clean (101) face of TiO₂ in the anatase structure, C atom (in C5HF6O2; bonded to 3 F and C; one of 2 alike) of reacted hexafluoroacetylacetone (enol) (split into C5HF6O2 (on Ti) and H (on O)), θ = 0.86 nm⁻² by r2SCAN on r2SCAN+rVV10 geometries (remark: other products may be lower) -> Bader charge on C in the ground state 1.88 e, Bader charge of C with the core hole (hole charge included) 0.93 e, increase in the adsorbate's Bader electron population with the core hole (an overestimate of the charge transfer) 0.13
non-crystalline SiO₂ carrying 4.1 OH per nm² of surface, C atom (in C7H20NSi, which has no bond to the surface; bonded to 3 H and Si; one of 3 alike) of reacted SiMe3(NEt2) (turned into C7H20NSi (with H from the slab, with no bond to the surface)), θ = 0.69 nm⁻² by r2SCAN on r2SCAN+rVV10 geometries (remark: one small patch, and a learned potential made the glass; the surface is metastable, as it has a lower form; other products may be lower) -> Bader charge on C in the ground state -0.70 e, Bader charge of C with the core hole (hole charge included) -1.41 e, increase in the adsorbate's Bader electron population with the core hole (an overestimate of the charge transfer) 0.05, initial-state ΔBE(C 1s) range across like atoms (max − min) 0.36 eV